Crystal; System; Method; Remark; Result
bare TiN(100) surface; methoxytrimethylsilane adsorbed, 1.16 nm² cell, gas at 10 Pa; transition-state theory on r2SCAN+rVV10; not checked against measurements; log₁₀ of the equilibrium fractional surface coverage of the undissociated molecule at 250 °C, reactions excluded -5.2
methylated a-SiO2 representing SiOCH, with surface densities of 2.8 nm⁻² for Si-CH3 and 1.4 nm⁻² for OH; "(2,4-dimethylpentadienyl)(ethylcyclopentadienyl)ruthenium adsorbed on a full inhibitor layer of acetic acid (bound by AcOH + OH* → C2H3O2* + H2O; 0.7 per nm²), 1.45 nm² cell, gas at 10 Pa"; transition-state theory on r2SCAN+rVV10; "not checked against measurements; one patch of a glass that a learned potential made; the slab may have a lower form; with estimated vibrations"; log₁₀ of the equilibrium fractional surface coverage of the undissociated molecule at 250 °C, reactions excluded -9.4
amorphous Al2O3 with 7.2 OH/nm²; "MoO2Cl2 adsorbed on a full inhibitor layer of hexafluoroacetylacetone (enol) (bound by Hhfac + OH* → C5HO2F6* + H2O; 2.7 per nm²), less one molecule per cell,, 1.11 nm² cell, gas at 10 Pa"; transition-state theory on HSE06-D3(BJ)//r2SCAN+rVV10; "not checked against measurements; one patch of a glass that a learned potential made; the slab has a lower form; with estimated vibrations"; log₁₀ of the equilibrium fractional surface coverage of the undissociated molecule at 400 °C, reactions excluded -11.1
clean Mo(110) surface; "Mo(CO)6 adsorbed on a full inhibitor layer of HCOOH (bound by HCOOH → CHO2* + ½ H2; 7.2 per nm²), 1.54 nm² cell, gas at 10 Pa"; transition-state theory on optB88-vdW//r2SCAN+rVV10; "not checked against measurements; with estimated vibrations"; log₁₀ of the equilibrium fractional surface coverage of the undissociated molecule at 250 °C, reactions excluded -8.7
clean W(110) surface; "MoCl5 adsorbed on a full inhibitor layer of thiophene (bound by thiophene → C4H4S*; 2.7 per nm²), less one molecule per cell,, 1.48 nm² cell, gas at 10 Pa"; transition-state theory on r2SCAN+rVV10; "not checked against measurements; with estimated vibrations"; log₁₀ of the equilibrium fractional surface coverage of the undissociated molecule at 400 °C, reactions excluded 0.0
AlN(0001) slab in which three of every four top aluminum atoms carry NH2 and the fourth carries NH3; Mo(CO)6 adsorbed, 1.00 nm² cell, gas at 10 Pa; transition-state theory on r2SCAN+rVV10; "not checked against measurements; the polar slab has an unscreened field"; log₁₀ of the equilibrium fractional surface coverage of the undissociated molecule at 250 °C, reactions excluded -9.1
bare Cu(111); "HfCl4 adsorbed on a full inhibitor layer of trichloro(propyl)silane (bound by Si(nPr)Cl3 → SiC3H7Cl2* + Cl*; 2.0 per nm²), less one molecule per cell,, 1.48 nm² cell, gas at 10 Pa"; transition-state theory on optB88-vdW//r2SCAN+rVV10; "not checked against measurements; with estimated vibrations"; log₁₀ of the equilibrium fractional surface coverage of the undissociated molecule at 250 °C, reactions excluded -1.4
NH2/NH-terminated amorphous Si3N4 (4.3 NH2/nm², 4.3 NH/nm²); "dichlorobis(cyclopentadienyl)hafnium adsorbed on a full inhibitor layer of acetic acid (bound by AcOH + NH2* → C2H3O2* + NH3; 4.3 per nm²), less one molecule per cell,, 1.16 nm² cell, gas at 10 Pa"; transition-state theory on HSE06-D3(BJ)//r2SCAN+rVV10; "not checked against measurements; one patch of a glass that a learned potential made; the slab has a lower form; with estimated vibrations"; log₁₀ of the equilibrium fractional surface coverage of the undissociated molecule at 250 °C, reactions excluded -4.0
amorphous HfO2 with 6.7 OH/nm²; iodoethane adsorbed, 1.19 nm² cell, gas at 10 Pa; transition-state theory on optB88-vdW//r2SCAN+rVV10; "not checked against measurements; one patch of a glass that a learned potential made"; log₁₀ of the equilibrium fractional surface coverage of the undissociated molecule at 250 °C, reactions excluded -4.4
amorphous TiO2 with 4.1 OH per nm²; "tetrakis(dimethylamido)hafnium adsorbed on a full inhibitor layer of acetylacetone (enol) (bound by Hacac + OH* → C5H7O2* + H2O; 2.0 per nm²), less one molecule per cell,, 1.46 nm² cell, gas at 10 Pa"; transition-state theory on optB88-vdW//r2SCAN+rVV10; "not checked against measurements; one patch of a glass that a learned potential made; with estimated vibrations"; log₁₀ of the equilibrium fractional surface coverage of the undissociated molecule at 250 °C, reactions excluded -2.1
amorphous InGaZnO4 with 6.9 OH/nm²; tetrakis(dimethylamido)hafnium adsorbed, 1.16 nm² cell, gas at 10 Pa; transition-state theory on r2SCAN+rVV10; "not checked against measurements; a lower, reacted state exists; one patch of a glass that a learned potential made; the slab has a lower form"; log₁₀ of the equilibrium fractional surface coverage of the undissociated molecule at 250 °C, reactions excluded 0.0
amorphous WO3 with 4.1 OH per nm² (a model of tungsten's native oxide); bis(acetylacetonato)dioxomolybdenum adsorbed, 1.46 nm² cell, gas at 10 Pa; transition-state theory on ωB97M-V//r2SCAN+rVV10; "not checked against measurements; one patch of a glass that a learned potential made"; log₁₀ of the equilibrium fractional surface coverage of the undissociated molecule at 250 °C, reactions excluded -2.9
hydroxylated m-ZrO2(-111) with 4.5 × 10¹⁴ bridging OH/cm²; MoOF4 adsorbed, 1.33 nm² cell, gas at 10 Pa; transition-state theory on rev-vdW-DF2//r2SCAN+rVV10; "not checked against measurements; includes a rearrangement of the surface"; log₁₀ of the equilibrium fractional surface coverage of the undissociated molecule at 250 °C, reactions excluded 0.0
clean Ru(0001) surface; "bis(cyclopentadienyl)ruthenium adsorbed on a full inhibitor layer of (dimethylamino)trimethylsilane (bound by SiMe3(NMe2) → SiC5H14N* + ½ H2; 1.9 per nm²), 1.57 nm² cell, gas at 10 Pa"; transition-state theory on r2SCAN+rVV10; "not checked against measurements; with estimated vibrations"; log₁₀ of the equilibrium fractional surface coverage of the undissociated molecule at 250 °C, reactions excluded -7.9